An ordered monolayer of the thiol C11H24S (R-SH → RS* + H*, R = undecyl, H* on a surface anion) on bare wurtzite ZnO(10-10) (Γ = 4.47 molecules nm⁻², 3/cell) was studied in BEEF-vdW on rev-vdW-DF2 geometries (remark: not checked against measurements), where its reaction energy per molecule relative to the uncoated surface and gas-phase molecules (negative = favorable) equals -2.20 eV.
Within ωB97X-D3(BJ), the gas-phase reaction Si(CH3)3(N(CH3)2) + SiH3NHSiH3 → Si(CH3)3(N(SiH3)2) + HN(CH3)2 (second reactant: a molecular model of an imide bridge; surface modeled: silicon nitride) is found to have an entropy of reaction at 298 K and 1 bar of -14.3 J/(mol K).
Within DFT-PBEsol, the band of the bend of OH bonded to Si (mixed with the Si-O stretch of OH bonded to Si; motion of the slab's own bonds; the higher in wavenumber of 2 such; 2 modes per cell) at the reacting site before the step O-SiMe3* + Sn(NMe2)4 → O-Sn(NMe2)3* + SiMe3(NMe2) (earlier: SiMe3(NMe2) binds at O-H and loses NMe2 as HNMe2) on α-cristobalite SiO2(101) with 4.9 single silanols per nm² (1.6 nm² cell) (remark: not checked against measurements) is found to have an infrared intensity per cell for polarization perpendicular to the surface of 19 km/mol.
A surface Hf atom (bonded to 5 O, and to O of the adsorbate; 1.4 Å below the adsorbate-free surface's top heavy atom) beside reacted CoCp(CO)2 (turned into C7H7CoNO2 (with NH2 from the slab, on Hf)) on aminated monoclinic HfO2(001) (bridging NH2: 3.8 nm⁻², bridging OH: 3.8 nm⁻²) (at a coverage of 0.95/nm²) was studied in r2SCAN ΔSCF on r2SCAN+rVV10 geometries (remark: its lab check passed, but had no case like this; the surface is metastable, as it has a lower form; other products may be lower; less sure for a transition metal in a compound), where its initial-state contribution to the Hf 4f7/2 core-level shift relative to the substrate peak equals -0.15 eV.
the first intermediate in the aqueous oxidation of the Si-H bond of SiF3-H by ClO⁻ (3 further explicit waters, etchant at 1 mol/L, multistep oxidation; at this point: adduct) was studied in ωB97M-V/SMD//B3LYP-D4, where its Wiberg bond index of the Si–H bond to the leaving group equals 0.80, its IAO partial charge of the central Si equals 1.77 e, its IAO charge on the leaving H equals -0.24 e and its Wiberg bond index of the newly formed Si–O bond equals 0.50.
Within DFT-r2SCAN, an O atom (bonded to 2 Ga and 1 Zn at 1.85 to 1.99 Å) in amorphous Ga-Zn-O with Ga:Zn = 2:1 (defect-free, melt-quenched sample 5) (remark: such values missed their lab check; a learned potential made the glass) is found to have a C_Q (e²qQ/h) of ¹⁷O of 5.79 MHz and a quadrupolar asymmetry of 0.28.
Within ωB97M-V//ωB97X-D3(BJ), the gas-phase protolysis MoCp2Cl2 + HCOOH → Mo(HCOO)CpCl2 + CpH (remark: this method missed its lab check on transition metals' reaction enthalpies) is found to have a reaction enthalpy ΔH_r (298 K) of 46.2 kJ mol⁻¹, a reaction free energy ΔG at 100 °C and 1 bar of 36.7 kJ mol⁻¹, a reaction free energy ΔG at 200 °C and 1 bar of 34.3 kJ mol⁻¹, a reaction free energy ΔG at 300 °C and 1 bar of 31.9 kJ mol⁻¹ and a reaction free energy ΔG at 400 °C and 1 bar of 29.5 kJ mol⁻¹.
Within DFT-PBEsol, the band of the skeletal bend at C bonded to three C and Ru (the higher in wavenumber of 2 such; 2 modes per cell) at the reacting site after the step Si-H* + Ru(EtCp)(dmpd) → Si-Ru(EtCp)* + Hdmpd (dmpd = 2,4-dimethylpentadienyl) on hydrogen-terminated silicon (100)-(2×1) with one hydrogen atom at each end of every dimer (in-plane cell area of 1.2 nm²) (remark: not checked against measurements; the product may have lower forms) is found to have an infrared intensity per cell for polarization perpendicular to the surface of 1.2 km/mol.
Within r2SCAN+rVV10//rev-vdW-DF2, the reaction Ir(EtCp)* + H* → Ir* + EtCpH* on Ir(100) (EtCpH: 1-ethylcyclopentadiene) (remark: this method puts whole depositions too far uphill) is found to have a reaction energy with each species adsorbed separately of 0.85 eV.
A Cl atom (bonded to Si, and to Ge of the surface) of intact adsorbed Si2Cl6 on adsorbate-free Ge(100) with buckled Ge-Ge dimers in a p(2×2) arrangement (at a coverage of 0.78/nm²) was studied in HSE06 ΔSCF on r2SCAN+rVV10 geometries (remark: not checked against measurements; at best metastable, as a reacted form is lower), where its Cl 2p3/2 binding energy shift relative to Cl bonded to Si in gas-phase Si2Cl6 equals -2.07 eV.
hydrogen interstitial in low-density a-InGaZnO4 with a density of 5.53 g cm⁻³ (168-atom model no. 3, E_F = E_CBM, chemical potential from ½H2) was studied in HISS (remark: a learned potential made the glass; the activation energy is too high, to judge by measurements), where its E_form,min + E_mig (long-range), charge +1 equals 0.70 eV.
Within DFT-HSE06, an interstitial Co atom (Co(i)) in alpha-aluminium oxide (space group R-3c) (charge +2, spin 3/2, about Ci symmetry, nucleus: Al with 6 O at 1.83 to 2.03 Å, 3.7 Å from the atom with the most spin, mean of 2 alike) is found to have a ²⁷Al quadrupolar coupling constant of 2.68 MHz, a η_EFG of 0.85, a spin-up minus spin-down electron count in the atom's Voronoi cell of 0.002 electrons and an atomic p spin population ρ_p (PAW sphere) of 0.001 electrons.